RbMo3Te3 (space group P63/m), Ba_Rb, 1 in 4 | DFT (PBEsol) | maximum atom-resolved spin moment: 0.071 μ_B
rock-salt zirconium nitride(001) surface (space group Fm-3m), 9.1 Å film | DFT (PBEsol) | electronic density of states near the Fermi level (within about 0.2 eV): 0.424 states/eV per atom
B2 CoGa(110) surface (space group Pm-3m), 8.1 Å film | MS2 | electronic density of states near the Fermi level (within about 0.2 eV): 0.558 states/eV per atom
C11b Cr2Al | r2SCAN meta-GGA | electronic density of states near the Fermi level (within about 0.2 eV): 0.771 states/eV per atom | average electron speed at the Fermi level: 3.059 10⁵ m/s